First-principles data

With r2SCAN+rVV10, we obtain for EuH<sub>2</sub> [Pnma] a largest atomic moment of 6.58 μB, a magnetisation of 2.08 T and a lead of parallel spins over the best other order of 16 meV per magnetic atom.
With HSEsol, we obtain for TlCs<sub>7</sub>I<sub>8</sub> [Fm-3m] (non-spin-polarized) an energy of formation of -1.55 eV per atom.